Compound, Space group, System, Method, Remark, Result
AlBN2, P-6m2, -, rVV10, -, lattice constant a 2.883 Å; density 2.304 g/cm³; mean distance to the nearest neighbour 1.664 Å; mean distance from B to its 3 nearest neighbours 1.664 Å; mean distance from Al to its 3 nearest neighbours 1.664 Å
scheelite-type HfGeO4, -, "(001) surface, 10.6 Å film", r2SCAN, -, surface energy 1.19 J/m2
Na2H6SeSO10, P1, -, LDA, doubtful: it includes the strain energy of another functional's geometry, energy of mixing from NaH3SO5 and NaH3SeO5 in the Cc structure 0.550 meV/atom
ordered Al0.5In1.5O3, R3, -, r2SCAN, doubtful: it includes the strain energy of another functional's geometry, energy of mixing from In2O3 and Al2O3 in the R-3c structure 46.16 meV/atom